DFT results

Q: What does r²SCAN give for Ho3Mg3CuAu2 (space group P-62m) (element: H)?
A: The average binding energy per inserted H atom is 0.29 eV.